DFT results

Q: What does LDA give for B4 Sc1 Ti1 (Immm)?
A: The density of states within about 0.2 eV of the Fermi level is 0.236 states/eV per atom.

Task: estimate the PBEsol result for Sc6AsPS4 (C2/m).
Answer: formation energy -1.86 eV per atom

Task: estimate the LDA result for B1 Rh6 Ti2 (Fm-3m).
Answer: volume 12.9 Å³ per atom

Q: What does SCAN+rVV10 give for Au1 Cd1 Cu1 Zn1 (F-43m)?
A: The calculated band gap is 0.00 eV.